Simulation summary

Compound  Symmetry  System  Theory  Remark  Result  experiment
HfTiN(100) surface  Pmn2_1  9.4 Å slab  PET-OMat-S (machine-learned potential)  -  surface energy per unit area 2.3 J m⁻²  -
Cd3Hg3Be2Zn4S12  Cm  -  HSE06@PBE  -  calculated band-gap energy 1.7 eV  -
WMoN  R3m  -  GGA-PBEsol  -  DOS near EF (about ±0.2 eV) 0.547 states/eV per atom; Fermi velocity averaged over the Fermi surface 4.050 10⁵ m/s  -
SrAgAu4  Cmmm  -  PET-OMAD-S (machine-learned potential)  -  GH 32.56 GPa; VRH Young's modulus 88.14 GPa; largest normal-mode wavenumber at the simulation cell's Brillouin-zone center 190.8 cm-1; mixing energy relative to SrAg5 and SrAu5 in the P6/mmm structure -22.56 meV atom⁻¹; VRH Poisson's ratio 0.353; longitudinal sound velocity vl (polycrystalline) 3.301 km/s  -
Li3LaBi2  -  (10-10) thin film, around 12 angstroms thick, outermost lithium swapped out for silver  RPBE  -  work function Φ 4.0 eV  -
ilmenite TiFeO3(0001) surface  R-3  9.2 Å slab  HSEsol  -  calculated band-gap energy 1.7 eV  -
CoFe(010) surface  Cmme  6.0 Å slab  revPBE  doubtful: it includes the strain energy of another functional's geometry  surface energy per unit area 2.3 J m⁻²  -
Ge2AsP  -  silicon-on-arsenic substitution (site 3 of 3) in a sheet, doped with 16.7% silicon  DFT-LDA  doubtful  electron affinity χ 5.3 eV  -
Sb4SSeTe4  Cm  sheet, 2 layers  DFT-LDA  doubtful  electron affinity χ 5.2 eV  -
MnNi2Al  Fm-3m  -  PET-OMat-S (machine-learned potential)  -  mean atomic volume 12 A^3/atom  -
GaAlN2(010) surface  Pmc2_1  5.4 Å slab  PBE0@PBE  -  calculated lowest direct bandgap 4.494 eV  -
HfTi2Nb3C6  C2/m  -  MACE-MPA-0 (machine-learned potential)  -  bulk modulus 290 GPa  -
NbAs(110) surface  I4_1md  7.3 Å slab  GGA-PBEsol  -  avg. NN distance rNN 2.535 Å; slab thickness between the outermost nuclei 6.348 Å; shortest nearest-neighbor distance 2.462 Å  -
MgAs2O6  C2/m  -  GGA-PBEsol  -  bulk modulus 53 GPa  -
CoAl6  -  (001) thin film, around 13 angstroms thick, outermost aluminum swapped out for titanium  r²SCAN  -  DOS near EF (about ±0.2 eV) 0.473 states/eV per atom; spin polarization P close to the Fermi level -2.51 %; max. atomic spin moment ms 0.365 μ_B  -
MoO3-II  P2_1/m  -  HSE06@PBE  -  calculated width of the largest electronic gap close to EF 3.631 eV; calculated E_LUMO − E_HOMO 3.631 eV  MoO3 (Pnma): band gap = 2.9 eV